Simulation summary

[DFT (r2SCAN)] GeMoO2 [R-3m, no. 166], -1% [11-20] uniaxial strain: volume = 11.7 Å³ per atom
[hybrid DFT (HSE06)] Ba2BiNa2Sb [P-4m2, no. 115] (remark: without LO-TO splitting): highest optical phonon frequency at Γ = 147 cm-1
[LDA+U] F6FeInPb [P3m1, no. 156]: volume = 13.2 Å³ per atom
[DFT (r2SCAN)] Sr3Sc2Cu2O5Se2 [I4/mmm]: volume = 16.0 Å³ per atom
[TM] PtSnTe8Zr2 [P3m1, no. 156] (remark: doubtful: it includes the strain energy of another functional's geometry): formation energy from the elements = -0.61 eV per atom
[DD-PBE0] Ca2SSe [R-3m, no. 166], -0.75% [0001] uniaxial strain: calculated Eg^dir = 4.247 eV
[DFT-PBEsol] Hg2Pd3 [C2/m, no. 12]: mean Pd-site bond distance (CN = 12) = 2.853 Å
[PET-OMAD-S (machine-learned potential)] SSn4Te3 [R-3m, no. 166], +1% [11-20] uniaxial strain (remark: without LO-TO splitting): highest optical phonon frequency at Γ = 179 cm-1
[DFT (r2SCAN)] La2RuCuZn4 [Amm2]: calculated density = 7.535 g/cc, average nearest-neighbor distance = 2.575 Å, lattice constant a = 7.481 Å, lattice parameter b = 4.180 Å, lattice constant c = 9.923 Å, mean Ru-site bond distance (CN = 9) = 2.751 Å
[SevenNet-l3i5 (machine-learned potential)] Sc2PdCu2 [I4/mmm]: incompressibility = 114 GPa
[WC] Rb2AuH5 [I4mm]: lowest q = 0 optical phonon frequency ν_opt (minus sign if imaginary) = 59.65 cm-1
[DFT-PBEsol] Y2ZrN3 [P-3m1]: product of resistivity and electron mean free path in the ab plane = 14.75 10⁻¹⁶ Ω m², ρλ figure of merit for c-axis transport = 25.15 10⁻¹⁶ Ω m², isotropic Poisson ratio (VRH) = 0.208, polycrystalline longitudinal elastic wave velocity vl = 7.857 km/s, polycrystalline transverse sound velocity = 4.771 km/s, Debye characteristic temperature from elastic data = 662.6 K
[MACE-MPA-0 (machine-learned potential)] La2Ni4ZnGe3 [P-4m2]: elastic stiffness coefficient c44 = 44.91 GPa, isotropic Poisson ratio (VRH) = 0.322, polycrystalline longitudinal elastic wave velocity vl = 4.302 km/s, polycrystalline transverse sound velocity = 2.204 km/s, Debye characteristic temperature from elastic data = 283.9 K
[PET-MAD-S 1.6+D3(BJ) (machine-learned potential)] Cu2Se2SiTe2Zn [Fmm2, no. 42]: Debye characteristic temperature from elastic data = 256.7 K
[PET-MAD-S 1.6 (machine-learned potential)] Pt2Ta [Immm, no. 71] (remark: without LO-TO splitting): highest optical phonon frequency at Γ = 166 cm-1
[SevenNet-0 (machine-learned potential)] Ba3InO [Pm-3m, no. 221]: Voigt–Reuss–Hill shear modulus = 15.16 GPa, Hill-averaged Young's modulus = 40.61 GPa, elastic stiffness coefficient c11 = 61.74 GPa, elastic stiffness coefficient c12 = 32.19 GPa, elastic stiffness coefficient c44 = 15.43 GPa, isotropic Poisson ratio (VRH) = 0.339